Ag2 I4 K1 Tl1 (#23) | r2SCAN+rVV10 shifted to the HSE06 gap | refractive index at 589 nm (along a) 2.40 | refractive index at 589 nm (along b) 2.37 | refractive index at 589 nm (along c) 2.22